| compound | space group | case | theory | remark | result |
|---|---|---|---|---|---|
| TaNiGe2 | I4/mmm | - | DFT (PBE) | - | average DOS within approximately ±0.2 eV of the Fermi level 0.908 states/eV per atom; average Fermi velocity 2.657 10⁵ m/s |
| rhombohedral Ca2 N1 | R3̄m | - | DFT-LDA | - | average DOS within approximately ±0.2 eV of the Fermi level 0.308 states/eV per atom; average Fermi velocity 4.528 10⁵ m/s |
| orthorhombic Hf1 N5 Nb2 Ta1 Zr1 | Imm2 | [001], [100] shear strain component = +3.6% | DFT (PBE) | - | average DOS within approximately ±0.2 eV of the Fermi level 0.385 states/eV per atom; ΔE vs. the undeformed cell 9.235 meV/atom; shearing stress (τ) 7.558 GPa |
| fluorite-type CoSi₂ | - | - | LAK | - | average DOS within approximately ±0.2 eV of the Fermi level 0.326 states/eV per atom; average Fermi velocity 7.755 10⁵ m/s |
| trigonal B1 Nb4 P1 Te2 | P3̄m1 | biaxially strained by +1.5% in the (0001) plane, cell otherwise fixed | DFT (PBE) | - | average DOS within approximately ±0.2 eV of the Fermi level 0.581 states/eV per atom; direction-averaged in-plane stress σip (positive for tension) 3.923 GPa |
| SrVAs2 | I4/mmm | - | DFT (PBEsol) | doubtful | average DOS within approximately ±0.2 eV of the Fermi level 0.616 states/eV per atom |
| La2Ag4PbGa | R-3m | +3.6% shear strain between [1-100] and [0001] | AM05 | - | average DOS within approximately ±0.2 eV of the Fermi level 0.273 states/eV per atom |
| cubic Nb3 Sn1 | Pm3̄m | external pressure of 1.5 GPa | r2SCAN meta-GGA | - | average DOS within approximately ±0.2 eV of the Fermi level 0.940 states/eV per atom; average Fermi velocity 3.075 10⁵ m/s |
| Th2Ga | I4/mcm | - | DFT (PBEsol) | - | average DOS within approximately ±0.2 eV of the Fermi level 0.938 states/eV per atom |
| orthorhombic Co1 Ni2 Ru1 | Cmmm | - | DFT-LDA | - | average DOS within approximately ±0.2 eV of the Fermi level 1.544 states/eV per atom; average Fermi velocity 2.523 10⁵ m/s; spin polarization around the Fermi energy -33.95 %; maximum site-projected spin moment 1.654 Bohr magnetons |
| MnFeNi6 | Fm-3m | - | DFT (PBE) | - | average DOS within approximately ±0.2 eV of the Fermi level 0.715 states/eV per atom; spin polarization around the Fermi energy -38.34 %; maximum site-projected spin moment 3.228 Bohr magnetons |
| orthorhombic O6 Sb1 Sn2 V1 | Pmm2 | - | DFT-LDA | - | average DOS within approximately ±0.2 eV of the Fermi level 0.286 states/eV per atom; spin polarization around the Fermi energy 56.67 %; maximum site-projected spin moment 0.626 Bohr magnetons |
| trigonal C1 Ge3 | P3̄m1 | - | DFT (PBEsol) | - | average DOS within approximately ±0.2 eV of the Fermi level 0.286 states/eV per atom |
| WMoN2 | Pmm2 | -1% biaxial strain in the (100) plane | optB86b-vdW | - | average DOS within approximately ±0.2 eV of the Fermi level 0.525 states/eV per atom; ΔE vs. the undeformed cell 4.927 meV/atom; direction-averaged in-plane stress σip (positive for tension) -7.755 GPa |
| Mg2Cu3O5 | R3m | - | DFT (PBEsol) | - | average DOS within approximately ±0.2 eV of the Fermi level 0.694 states/eV per atom |
| tetragonal O6 Ru1 Sr2 Ti1 | P4/mmm | - | r2SCAN meta-GGA | - | average DOS within approximately ±0.2 eV of the Fermi level 0.127 states/eV per atom; spin polarization around the Fermi energy -89.81 %; maximum site-projected spin moment 1.114 Bohr magnetons |
| HoB2 | P6/mmm | - | DFT (PBE) | doubtful | average DOS within approximately ±0.2 eV of the Fermi level 0.708 states/eV per atom; spin polarization around the Fermi energy -48.53 % |
| SnSeTe | P63mc | - | vdW-DF-cx | - | average DOS within approximately ±0.2 eV of the Fermi level 0.627 states/eV per atom |
| NiAs-type NiBi | - | -1% [0001] uniaxial strain | DFT-LDA | - | average DOS within approximately ±0.2 eV of the Fermi level 0.629 states/eV per atom; average Fermi velocity 6.255 10⁵ m/s; ΔE vs. the undeformed cell 0.549 meV/atom; tension-positive uniaxial stress -1.147 GPa |
| hexagonal Be3 Bi2 In1 P1 | P6̄m2 | - | DFT (PBEsol) | - | average DOS within approximately ±0.2 eV of the Fermi level 0.361 states/eV per atom |
| rhombohedral Al1 As1 B1 N1 | R3m | external pressure of 0.5 GPa | DFT-LDA | - | average DOS within approximately ±0.2 eV of the Fermi level 0.146 states/eV per atom |
| cubic Ca1 Sr3 | Pm3̄m | - | r2SCAN meta-GGA | doubtful | average DOS within approximately ±0.2 eV of the Fermi level 1.269 states/eV per atom; average Fermi velocity 3.205 10⁵ m/s |
| orthorhombic Pb1 Sr1 | Cmcm | -1% [100] uniaxial strain | PBE+D3 | - | average DOS within approximately ±0.2 eV of the Fermi level 0.457 states/eV per atom; average Fermi velocity 4.568 10⁵ m/s; ΔE vs. the undeformed cell 0.645 meV/atom; tension-positive uniaxial stress -0.493 GPa |
| trigonal Cu7 Ge1 Si1 | P3m1 | same cell size and shape as Co₇GeSi | DFT (PBE) | - | average DOS within approximately ±0.2 eV of the Fermi level 0.232 states/eV per atom |